DFT results

## ordered In<sub>0.25</sub>Al<sub>0.75</sub>As (Cm, monoclinic), +1% uniaxial deformation along [001]
PBEsol results
distance from indium to the furthest atom in its first coordination sphere: 2.626 Å
mean lateral strain ε<sub>lat</sub>: -0.262 %

## ordered ZnS<sub>0.25</sub>Se<sub>0.25</sub>Te<sub>0.5</sub> (P3m1, trigonal)
r2SCAN results
volume per atom: 25 Å³ per atom

## W2Si3C5 (I-4m2), -3% biaxial strain in the (001) plane
PBEsol results
remark: doubtful: the average over energy may be far from the value at the Fermi level itself, and can even change the other way
density of states within about 0.2 eV of the Fermi energy: 0.396 states/eV per atom

## NaCl-type NaH, biaxially strained by +1% in the (001) plane
PBE results
calculated density: 1.388 g/cm^3
average nearest-neighbor distance: 2.405 Å
shortest bond length from Na to its first coordination sphere: 2.405 Å
distance from sodium to the furthest atom in its first coordination sphere: 2.443 Å
ε<sub>zz</sub> (z normal to the (001) plane): -0.581 %
lab value: unstrained NaH (Fm-3m): density = 1.364 g/cm³

## Al1 B2 N2 P1 (Cm, monoclinic)
mBJ results
directionally averaged hole effective mass (harmonic mean): 1.348 m0

## Hg2SeS (P-4m2), -2.4% biaxial strain in the (100) plane
rSCAN results
strain energy: 7.641 meV/atom
average in-plane stress (tensile positive): -1.786 GPa

## ordered CdS<sub>0.6</sub>Se<sub>0.4</sub> (R3m, rhombohedral), biaxially strained by -1% in the (0001) plane
r2SCAN results
ε<sub>zz</sub> (z normal to the (0001) plane): 0.896 %

## S2 Se1 Zn3 (P3m1, trigonal)
LDA results
lowest zone-center optical phonon frequency (negative if imaginary): 52.46 cm-1

## C2 Gd1 Os2 (Fddd, orthorhombic)
PBE+U results
volume per atom: 14 Å³ per atom

## Mo1 Se1 Te1, sheet
PET-MAD-S 1.6 (machine-learned potential) results
mean in-plane stiffness (2D Young's modulus): 90.58 N/m

## In1 N2 Y1 (R-3m, rhombohedral)
MACE-MPA-0 (machine-learned potential) results
volume per atom: 14 Å³ per atom

## ordered AlP<sub>0.375</sub>As<sub>0.625</sub> (Amm2, orthorhombic)
GFN1-xTB (tight binding) results
volume per atom: 22 Å³ per atom